{"compound": "Al2BeN4Si(010) surface", "space_group": "Pmn2_1", "method": "r2SCAN meta-GGA", "surface formation energy [J/m2]": 2.40}
{"compound": "BrCu6I5(10-13) surface", "space_group": "P3m1", "method": "r²SCAN+rVV10", "surface formation energy [J/m2]": 0.22}
{"compound": "BaF6Mn2(2-1-12) surface", "space_group": "P-31m", "method": "r²SCAN+U", "surface formation energy [J/m2]": 0.44}
{"compound": "Ba2Cu2O5(011) surface", "space_group": "Pna2_1", "method": "r²SCAN+U+rVV10", "surface formation energy [J/m2]": 0.83}
{"compound": "Ca4PI5", "space_group": "C2/m", "system": "(100) surface", "method": "r2SCAN meta-GGA", "surface formation energy [J/m2]": 0.10}
{"compound": "Nb5Si3(11-22) surface", "space_group": "P6_3/mcm", "method": "r2SCAN meta-GGA", "surface formation energy [J/m2]": 2.15}
{"compound": "HfNTiZn(001) surface", "space_group": "Cmcm", "method": "r2SCAN meta-GGA", "surface formation energy [J/m2]": 1.67}
{"compound": "CF5NS2(110) surface", "space_group": "P-1", "method": "r²SCAN+rVV10", "surface formation energy [J/m2]": 0.13}